DFT results

[r2SCAN+U] monoclinic CeAm2TaO6 (P21/c, monoclinic): absolute local spin moment on Ce including SOC = 0.93 Bohr magnetons, absolute local spin moment on Am including SOC = 5.86 Bohr magnetons
[r2SCAN] tetragonal TiTa4Nb4 (I4/mmm, tetragonal): absolute local spin moment on Ti including SOC = 0.59 Bohr magnetons
[r2SCAN] Ti4Ir7Ge6 (Im-3m): formation energy = -0.6 eV per atom
[r2SCAN+rVV10] C10H24Br6Ga2P2 (P-1): effective mass of holes at an angle of 17° to [110] = 1.0 mₑ, effective mass of holes at an angle of 18° to [1−10] = 4.3 mₑ, hole effective mass perpendicular to the ab plane = 35 mₑ
[r2SCAN+rVV10 shifted to the HSE06 gap] triclinic (C6H10N2)Cl2 (P-1, triclinic): lowest photon energy with direct absorption coefficient α_dir ≥ 1 μm⁻¹ = 5.25 eV, theoretical energy difference ΔE (absorption onset minus band gap) = 0.26 eV, lowest photon energy with direct absorption coefficient α_dir ≥ 10 μm⁻¹ = 5.34 eV, absorption coefficient at 589 nm from direct transitions = 0.00 per μm, η_max of an ideal 0.5 μm thick solar cell (direct transitions only) = 0.0 %
[r2SCAN] trigonal Ho7Co6Sn23 (P-3m1, trigonal): average Bader volume of Ho = 17.1 Å³, average Bader volume of Co = 15.7 Å³, average Bader volume of Sn = 25.1 Å³
[r2SCAN] tetragonal Ta2MoPd (P4/mmm, tetragonal): number of electrons in occupied 5d states per Ta atom = 3.8, mean energy of the filled tantalum 5d states measured from the Fermi level = -2.70 eV, number of electrons in occupied 4d states per Mo atom = 5.4, mean energy of the filled molybdenum 4d states measured from the Fermi level = -2.54 eV, number of electrons in occupied 4d states per Pd atom = 9.1, mean energy of the filled palladium 4d states measured from the Fermi level = -4.10 eV
[r2SCAN] tetragonal Ca2RuAgN (P4/mmm, tetragonal): stiffness matrix element C11 = 128 GPa, stiffness matrix element C12 = 19.1 GPa, stiffness matrix element C13 = 45.2 GPa, stiffness matrix element C33 = 379 GPa, stiffness matrix element C44 = 31.6 GPa, stiffness matrix element C66 = 21.2 GPa